DFT results

- polar o-phase (Pca21) ZrO$_2$ (111) film with 5 layers of metal ions and vacuum on both sides, polar axis c, 1×2 cell, with 3 × (OH⁻ added on the positive face and H⁺ added on the negative face) per 92 Å² cell: r2SCAN on r2SCAN+rVV10 geometries (remark: not checked against measurements; sensitive to the arrangement of H) electron potential energy in vacuum outside the positive polar surface minus that outside the negative one 0.66 eV
- polar o-phase (Pca21) Hf$_{0.5}$Zr$_{0.5}$O$_2$ (011) film with 4 layers of metal ions and vacuum on both sides, polar axis c, Hf and Zr in alternate planes, with 1 × (OH⁻ added on the positive face and H⁺ added on the negative face) per 37 Å² cell: r2SCAN+rVV10 (remark: not checked against measurements; sensitive to the arrangement of H) electron potential energy in vacuum outside the positive polar surface minus that outside the negative one 1.13 eV, ionization energy shift with respect to the bare film (referenced to the bulk band edge, average of both faces) 0.20 eV
- polar o-phase (Pca21) HfO$_2$ (101) film with 8 layers of metal ions and vacuum on both sides, polar axis c, with 3 HF taken up on each face per 36 Å² cell: LDA on r2SCAN+rVV10 geometries (remark: not checked against measurements; it may have no barrier to the lower form; sensitive to the arrangement of H; only metastable) electron potential energy in vacuum outside the positive polar surface minus that outside the negative one -1.94 eV
- a free-standing (0001) film of 2 cation layers cut from wurtzite (P63mc) ZnO, 2×2 cell, with 2 × (OH⁻ added on the positive face and H⁺ added on the negative face) per 36 Å² cell: r2SCAN+rVV10 (remark: not checked against measurements; sensitive to the arrangement of H) electron potential energy in vacuum outside the positive polar surface minus that outside the negative one -0.98 eV